Simulation summary

With HSE06 hybrid DFT, we obtain for Rb₂Ca(TeO₃)₂ [No. 166] a theoretical least direct gap of 5.00 eV. With r2SCAN+rVV10, we obtain for AgZn₂AlTe₄(001) surface [No. 121] a surface energy of 0.5 J/m².